{"formula": "Zn at the Σ7 (21-30)[0001] symmetric tilt grain boundary in hcp Ru", "case": "substituting for Ru, 1.64 solute atoms per nm²", "xc": "r²SCAN", "shortest Zn-Ru distance [Å]": 2.68, "Bader charge of the Zn solute [e]": 0.39, "expansion normal to the boundary, relative to the clean one [Å]": 0.03}